Simulation summary

[r2SCAN] polar orthorhombic zirconium(IV) oxide, K_Zr: Bader charge of the K atom (defect charge +1) = 0.83 e